Simulation summary

Crystal & Symmetry & Case & Method & Remark & Electron affinity χ [eV] \\
\hline
ordered W$_{0.4}$Mo$_{0.6}$Se$_2$ & - & two-dimensional crystal & TASK & - & 3.70 \\
SbS$_2$ & - & Se at the S position (next to 1 Sb) in a sheet, 1-in-20 replacement & HSE03 & doubtful: the cells may differ in a second way, such as a distortion that only some of them made, so their differences needn't come from the stated change & 3.19 \\
LaSbP$_2$ & Cm & (010) surface, 11.9 Å thick layer & DFT-r2SCAN & - & 4.24 \\
Hf$_2$ZrSnS$_8$ & Pm & two-dimensional crystal, 2-layer & r²SCAN+D3(BJ) & - & 5.65 \\
InMnI$_3$ & C2/m & (001) surface, 10.6 Å thick layer & DFT-HSE06 & not the ground state & 2.98 \\
CaAl$_2$Te$_4$ & - & (100) surface slab, thickness ≈ 12 Å, indices referred to the ordered cell & MS-B86bl & - & 3.63 \\
CdHgZnSe$_3$ & Cm & (010) surface, 10.5 Å thick layer & DFT-PBEsol & - & 4.53 \\
SnI$_2$O$_6$F$_2$ & - & Cl at the O position (site 1 of 3) in a sheet, 1-in-18 replacement & r²SCAN+rVV10 & doubtful & 5.30 \\
YClBr$_2$ & C2/m & two-dimensional crystal, 5-layer & rVV10 & - & 3.80 \\
CaSnTeO$_6$ & P312 & (11$\bar{2}$0) surface, 10.6 Å thick layer & r²SCAN+D3(BJ)-ATM & - & 5.03 \\
Al$_2$S$_3$ & C2/m & (100) surface, 22.3 Å thick layer & DFT (LDA) & - & 4.75 \\
HgI2 & I41/amd & sheet, 1 layer & PBEsol+D3(BJ) & - & 4.46 \\
alpha-CaF$_2$ & - & (311) surface, 16.3 Å thick layer & r²SCAN+D4 & - & 1.06 \\
RbLiPdF6 & P312 & (11-20) surface, 7.9 Å film & DFT-HSE06 & - & 7.19 \\
ordered GeS$_{0.5}$Te$_{0.5}$ & P2$_1$/m & (110) surface, 6.6 Å thick layer & DFT (LDA) & - & 4.11 \\
KTlCl$_4$ & I4$_1$/a & (001) surface, 7.5 Å thick layer & DFT-HSE06 & - & 4.44 \\